DFT results

Task: estimate the PBEsol result for the (001) surface of YPo (Fm-3m) (15.6 Å film).
Answer: mean density of states in a window of roughly ±0.2 eV centred on EF 0.425 states/eV per atom

Task: estimate the r2SCAN+D3(BJ)+SOC result for the (100) surface of HfIrGe (Pnma) (12.9 Å film).
Answer: mean density of states in a window of roughly ±0.2 eV centred on EF 0.350 states/eV per atom

Q: What does PBEsol+SOC give for Co4Ga3Al (P4/mmm)?
A: The mean density of states in a window of roughly ±0.2 eV centred on EF is 0.656 states/eV per atom.

Task: estimate the PBEsol result for the (101) surface plane of Fe3GaAl2 (P4/mmm) (t_film = 10.8 Å).
Answer: mean density of states in a window of roughly ±0.2 eV centred on EF 0.877 states/eV per atom, electron spin polarization in an energy window around EF -35.06 % and maximum site-projected spin moment 2.355 μB

Q: What does r2SCAN give for the (110) surface of Sc3CoIn2 (P4/mmm) (4.5 Å film)?
A: The mean density of states in a window of roughly ±0.2 eV centred on EF is 0.658 states/eV per atom, the electron spin polarization in an energy window around EF is -19.39 % and the maximum site-projected spin moment is 1.431 μB.

Q: What does PBEsol give for the (110) surface of Ge2C (I41/amd) (7.4 Å film)?
A: The mean density of states in a window of roughly ±0.2 eV centred on EF is 0.427 states/eV per atom.

Task: estimate the HSE06 result for the (010) surface of FeCo5Al6 (Cmmm) (12.0 Å film).
Answer: mean density of states in a window of roughly ±0.2 eV centred on EF 0.241 states/eV per atom

Q: What does r2SCAN+SOC give for the (11-20) surface plane of CaAu2AgAl2 (P-3m1) (t_film = 8.9 Å)?
A: The mean density of states in a window of roughly ±0.2 eV centred on EF is 0.396 states/eV per atom.

Q: What does LDA give for the (110) surface plane of ScNi2Zn (P4/mmm) (t_film = 8.8 Å)?
A: The mean density of states in a window of roughly ±0.2 eV centred on EF is 0.484 states/eV per atom.

Task: estimate the PBEsol result for the (010) surface plane of V2Pt3Pd (Cmmm) (t_film = 11.4 Å).
Answer: mean density of states in a window of roughly ±0.2 eV centred on EF 1.328 states/eV per atom, electron spin polarization in an energy window around EF 30.60 % and maximum site-projected spin moment 1.724 μB

Task: estimate the HSE12 result for the (100) surface of Ta5Mo (C2/m) (9.8 Å film).
Answer: mean density of states in a window of roughly ±0.2 eV centred on EF 0.592 states/eV per atom

Q: What does HISS give for the (110) surface of FeIr2Ni8 (C2/m) (10.3 Å film)?
A: The mean density of states in a window of roughly ±0.2 eV centred on EF is 0.219 states/eV per atom, the electron spin polarization in an energy window around EF is 3.53 % and the maximum site-projected spin moment is 3.364 μB.

Q: What does GAM give for the (010) surface plane of Nb10C7 (C2/m) (t_film = 15.5 Å)?
A: The mean density of states in a window of roughly ±0.2 eV centred on EF is 0.586 states/eV per atom.

Q: What does PBEsol give for a (100) film of Fe2O3 (about 10 Å thick, with V for the outermost Fe)?
A: The mean density of states in a window of roughly ±0.2 eV centred on EF is 0.597 states/eV per atom, the electron spin polarization in an energy window around EF is -85.28 % and the maximum site-projected spin moment is 3.389 μB.

Task: estimate the r2SCAN result for a (001) slab of Sc3Ir2Ga4 (thickness t ≈ 14 Å (ordered-cell indices), Al substitution at the outermost Ga sites).
Answer: mean density of states in a window of roughly ±0.2 eV centred on EF 0.509 states/eV per atom

Task: estimate the HSE06+D3(BJ) result for a freestanding sheet of TaSe2 (Cmce) (layer count 3).
Answer: mean density of states in a window of roughly ±0.2 eV centred on EF 0.679 states/eV per atom

Task: estimate the r2SCAN result for IrBi2 (C2/m).
Answer: mean density of states in a window of roughly ±0.2 eV centred on EF 0.475 states/eV per atom

Q: What does r2SCAN give for a (001) slab of Sr5Sn2 (approx. thickness 8 Å, Al instead of the outermost Sn)?
A: The mean density of states in a window of roughly ±0.2 eV centred on EF is 0.884 states/eV per atom.

Q: What does HSE06 give for a (100) slab of MgPt2In (approximately 8 Å in thickness, {110}-oriented in the parent tetragonal frame, tin in place of the outermost indium) (remark: doubtful)?
A: The mean density of states in a window of roughly ±0.2 eV centred on EF is 0.274 states/eV per atom.

Q: What does r2SCAN+SOC give for Hf2MoPd (P4/mmm)?
A: The mean density of states in a window of roughly ±0.2 eV centred on EF is 0.630 states/eV per atom and the Fermi-surface average of vF is 4.201 10⁵ m/s.

Q: What does r2SCAN give for the (100) surface plane of CaRuCoAs2 (I-4m2) (t_film = 7.9 Å)?
A: The mean density of states in a window of roughly ±0.2 eV centred on EF is 0.601 states/eV per atom.

Task: estimate the LDA result for the (100) surface plane of LaRhSi2 (P21/m) (t_film = 8.8 Å).
Answer: mean density of states in a window of roughly ±0.2 eV centred on EF 0.511 states/eV per atom

Task: estimate the HSE06 result for a (10-10) slab of YZn2Ga (film thickness ~7 Å, plane indexed on the ordered lattice) (remark: doubtful).
Answer: mean density of states in a window of roughly ±0.2 eV centred on EF 0.343 states/eV per atom

Task: estimate the PBEsol result for TiCu2Al (P63/mmc).
Answer: mean density of states in a window of roughly ±0.2 eV centred on EF 0.432 states/eV per atom, isotropic shear modulus μ (Hill approximation) 79.27 GPa, Hill Young's modulus EH 201.0 GPa, c11 259.0 GPa, c12 103.0 GPa and c13 73.18 GPa

Q: What does LDA give for the (100) surface of ZrNi2Cu (I4/mmm) (7.6 Å film)?
A: The mean density of states in a window of roughly ±0.2 eV centred on EF is 0.873 states/eV per atom.

Q: What does optPBE-vdW give for the (110) surface of CaScSe2 (P4/mmm) (5.6 Å film)?
A: The mean density of states in a window of roughly ±0.2 eV centred on EF is 0.551 states/eV per atom.

Task: estimate the r2SCAN result for Ru2IrCuAl2 (P4/mmm).
Answer: mean density of states in a window of roughly ±0.2 eV centred on EF 0.946 states/eV per atom

Q: What does GAM give for BaCoSi (P4/nmm)?
A: The mean density of states in a window of roughly ±0.2 eV centred on EF is 0.649 states/eV per atom, the electron spin polarization in an energy window around EF is -24.81 % and the maximum site-projected spin moment is 0.021 μB.

Q: What does HSE06 give for the (100) surface plane of Ba6Au2Al (Fmmm) (t_film = 5.7 Å)?
A: The mean density of states in a window of roughly ±0.2 eV centred on EF is 0.944 states/eV per atom.

Task: estimate the r2SCAN result for the (100) surface plane of YbNi2Ge2 (I4/mmm) (t_film = 4.0 Å) (remark: doubtful).
Answer: mean density of states in a window of roughly ±0.2 eV centred on EF 1.440 states/eV per atom

Q: What does PBEsol give for the (100) surface plane of HfRu2Si2 (I4/mmm) (t_film = 4.0 Å)?
A: The mean density of states in a window of roughly ±0.2 eV centred on EF is 1.004 states/eV per atom.

Q: What does r2SCAN+SOC give for SrPtCuAs2 (P4/nmm)?
A: The mean density of states in a window of roughly ±0.2 eV centred on EF is 0.245 states/eV per atom.